Task: estimate the r²SCAN+rVV10 result for the reaction Hf(NMe2)4 → HfC8H24N4(H)* (in which the surface's O-H bond parts, with what it took from the surface in brackets; Hf(NMe2)4 = tetrakis(dimethylamido)hafnium) at a full inhibitor layer of octylphosphonic acid (bound by OctPO3H2 + OH* → PC8H17O3* + H* + H2O; 5.0 per nm²), less one molecule per cell, on amorphous HfO2 with 6.7 OH per nm² (1.19 nm² cell) (remark: not checked against measurements; from a constrained structure, not a true saddle; one patch of a glass that a learned potential made; the reference layer relaxed to a lower form).
Answer: transition-state energy (relative to the separated reactants) 2.80 eV and activation barrier (from the adsorbed state) 3.53 eV

Task: estimate the rev-vdW-DF2//r²SCAN+rVV10 result for the reaction Ru(EtCp)2 → C14H17Ru* + H* (by C-H scission; Ru(EtCp)2 = bis(ethylcyclopentadienyl)ruthenium) at a full inhibitor layer of FC6H4NH2 (bound by FC6H4NH2 → C6H5NF* + ½ H2; 2.5 per nm²), less one molecule per cell, on Ru(0001) (clean surface) (slab cell with a surface area of 1.57 nm²) (remark: not checked against measurements).
Answer: transition-state energy (relative to the separated reactants) -0.12 eV, activation barrier (from the adsorbed state) 0.75 eV, shift of the transition-state energy by the inhibitor (inhibited less uninhibited surface, each at its best site) 1.71 eV and reaction energy (from the separated reactants to the adsorbed products) -0.77 eV

Q: What does r²SCAN+rVV10 give for the reaction Ru(chd)(CO)3 → Ru(CO)3* + chd* (Ru(chd)(CO)3 = tricarbonyl(1,3-cyclohexadiene)ruthenium) at a full inhibitor layer of pyridine (bound by pyridine → C5H4N* + ½ H2; 4.7 per nm²), less one molecule per cell, on bare Cu(111) (1.48 nm² cell) (remark: not checked against measurements; from a constrained structure, not a true saddle; the inhibitors move aside, over an unknown barrier)?
A: The transition-state energy (relative to the separated reactants) is 1.85 eV, the activation barrier (from the adsorbed state) is 2.52 eV and the shift of the transition-state energy by the inhibitor (inhibited less uninhibited surface, each at its best site) is 2.93 eV.

Task: estimate the optB88-vdW//r²SCAN+rVV10 result for the reaction MoO2(acac)2 → MoO(acac)2* + O* (MoO2(acac)2 = bis(acetylacetonato)dioxomolybdenum) at a full inhibitor layer of acetylacetone (enol) (bound by Hacac → C5H7O2* + ½ H2; 2.7 per nm²) on W(110) (clean surface) (slab cell with a surface area of 1.48 nm²) (remark: not checked against measurements; from a constrained structure, not a true saddle; other bonds change too; the inhibitors move aside, over an unknown barrier; the top may be a constrained point on the way into the layer).
Answer: transition-state energy (relative to the separated reactants) -0.10 eV and shift of the transition-state energy by the inhibitor (inhibited less uninhibited surface, each at its best site) 5.35 eV

Q: What does optB88-vdW//r²SCAN+rVV10 give for the reaction Ru(EtCp)(NC4H4) → C11H12NRu* + H* (by C-H scission, on the surface's metal atoms; Ru(EtCp)(NC4H4) = (ethylcyclopentadienyl)(pyrrolyl)ruthenium) at a full inhibitor layer of aniline (bound by aniline → C6H6N* + ½ H2; 4.5 per nm²) on TiN (100), bare (slab cell with a surface area of 1.78 nm²) (remark: not checked against measurements; from a constrained structure, not a true saddle; the inhibitors move aside, over an unknown barrier)?
A: The transition-state energy (relative to the separated reactants) is 4.05 eV and the shift of the transition-state energy by the inhibitor (inhibited less uninhibited surface, each at its best site) is 4.63 eV.

Task: estimate the HSE06-D3(BJ)//r²SCAN+rVV10 result for the reaction O-[C3H9Si]* + SiH(NMe2)3 → O-SiH(NMe2)2* + [C3H9Si]NMe2 (SiH(NMe2)3 = tris(dimethylamino)silane) at a full inhibitor layer of (dimethylamino)trimethylsilane (bound by SiMe3(NMe2) + H* → SiC3H9* + C2H7N; 0.7 per nm²) on model SiOCH: methylated a-SiO₂, 2.8 Si-CH₃ nm⁻², 1.4 OH nm⁻² (slab cell with a surface area of 1.45 nm²) (remark: not checked against measurements; from a constrained structure, not a true saddle; one patch of a glass that a learned potential made; the slab may have a lower form).
Answer: transition-state energy (relative to the separated reactants) 1.19 eV and activation barrier (from the adsorbed state) 2.03 eV